Rb3AmP2S8 (space group P21) / r²SCAN+rVV10 / shortest P–S bond length: 2.01 Å / shortest Am–S bond length: 2.87 Å / shortest Rb–S bond length: 3.29 Å